Computed values

Calculations on CeCrSbO6 (P-31c) with r²SCAN+U shifted to the HSE06 gap yield a n⊥c (λ = 589 nm) of 2.26 and a c-axis refractive index at 589 nm of 2.30.
Calculations on triclinic C21H36O8 (No. 1) with r²SCAN+rVV10 shifted to the HSE06 gap yield a real part of the refractive index at 589 nm with the electric field 39° off the b axis of 1.55, a n at 589 nm along the indicatrix axis 37° from the crystallographic c axis of 1.59 and a 589 nm refractive index along an indicatrix axis inclined at 32° to a of 1.63.
With r²SCAN shifted to the HSE06 gap, we obtain for AgCuHgSiS4 (I-4) a n⊥c (λ = 589 nm) of 3.02 and a c-axis refractive index at 589 nm of 2.82.
Calculations on rhombohedral K2PoO6H6 (No. 148) with r²SCAN shifted to the HSE06 gap with spin–orbit coupling yield a n⊥c (λ = 589 nm) of 1.86 and a c-axis refractive index at 589 nm of 1.87.
Calculations on rhombohedral Li3NdSe3 (lithium neodymium selenide) (No. 148) with r²SCAN shifted to the HSE06 gap yield a n⊥c (λ = 589 nm) of 2.37 and a c-axis refractive index at 589 nm of 2.42.
Calculations on Li2HgS2 (C2/m) with r²SCAN shifted to the HSE06 gap yield a refractive index along the b axis at 589 nm of 1.89, a 589 nm refractive index along an indicatrix axis inclined at 7° to a of 2.00 and a n(589 nm) nearly ⊥ ab of 2.55.
With r²SCAN shifted to the HSE06 gap, we obtain for monoclinic FeRh2Se4 (iron rhodium selenide) (No. 12) a 589 nm refractive index along an indicatrix axis inclined at 45° to a of 3.76, a refractive index along the b axis at 589 nm of 4.02 and a n at 589 nm along the indicatrix axis 14° from the crystallographic c axis of 4.68.
Calculations on Li2ZnSiO4 (Pmn21) with r²SCAN shifted to the HSE06 gap yield a na(589 nm) of 1.68, a refractive index along the b axis at 589 nm of 1.66 and a c-axis refractive index at 589 nm of 1.67.
With r²SCAN+rVV10 shifted to the HSE06 gap, we obtain for monoclinic KLiPbS2 (potassium lithium lead sulfide) (No. 12) a 589 nm refractive index along an indicatrix axis inclined at 39° to a of 2.37, a refractive index along the b axis at 589 nm of 2.41 and a n at 589 nm along the indicatrix axis 32° from the crystallographic c axis of 2.44.
With r²SCAN+rVV10 shifted to the HSE06 gap, we obtain for monoclinic C6H16N4O6 (No. 14) a 589 nm refractive index along an indicatrix axis inclined at 50° to a of 1.52, a n at 589 nm along the indicatrix axis 22° from the crystallographic c axis of 1.67 and a refractive index along the b axis at 589 nm of 1.69.
Calculations on monoclinic Rb2YUSe4 (rubidium yttrium uranium selenide) (No. 10) with r²SCAN+rVV10 shifted to the HSE06 gap yield a refractive index along the b axis at 589 nm of 1.88, a 589 nm refractive index along an indicatrix axis inclined at 4° to a of 1.98 and a n(589 nm) nearly ⊥ ab of 2.25.
With r²SCAN shifted to the HSE06 gap, we obtain for LiInAs2O7 (C2) a 589 nm refractive index along an indicatrix axis inclined at 4° to a of 1.76, a n(589 nm) nearly ⊥ ab of 1.77 and a refractive index along the b axis at 589 nm of 1.79.
With r²SCAN+rVV10 shifted to the HSE06 gap, we obtain for monoclinic Cu3Se2O6I2 (No. 12) a 589 nm refractive index along an indicatrix axis inclined at 40° to a of 1.98, a n at 589 nm along the indicatrix axis 26° from the crystallographic c axis of 2.74 and a refractive index along the b axis at 589 nm of 2.84.
With r²SCAN+rVV10 shifted to the HSE06 gap, we obtain for orthorhombic ScAlSe3 (scandium aluminum selenide) (No. 62) a na(589 nm) of 2.62, a refractive index along the b axis at 589 nm of 2.75 and a c-axis refractive index at 589 nm of 2.59.
With r²SCAN shifted to the HSE06 gap, we obtain for tetragonal TiSn2O6 (titanium tin oxide) (No. 136) a n⊥c (λ = 589 nm) of 2.09 and a c-axis refractive index at 589 nm of 2.22.
With r²SCAN shifted to the HSE06 gap, we obtain for tetragonal CsK2PdF5 (cesium potassium palladium fluoride) (No. 127) a n⊥c (λ = 589 nm) of 1.55 and a c-axis refractive index at 589 nm of 1.57.